Computed values

| formula | space group | system | theory | remark | specific surface energy [J/m²] | measured |
|---|---|---|---|---|---|---|
| BeTe$_{3}$Zn$_{2}$ (100) | Cmc2$_{1}$ | - | r2SCAN | - | 0.3 | - |
| half-Heusler BiPdSc (331) | F-43m | - | r2SCAN | may be polar | 1.3 | - |
| B2O3 | Cc | (010) surface | r2SCAN | - | 0.8 | B2O3 (phase not stated): mean surface energy = 0.096 J/m² (solid) |
| HfB | Cmcm | (010) surface | r2SCAN | - | 1.9 | - |